* H|Ge1Si1|H at −3% strain with 21×10¹² electrons per cm²: VASP (PBE, rigid bands) Stark shift of the gap 62 meV, gate voltage 3.04 V, capacitance-equivalent thickness 1.63 nm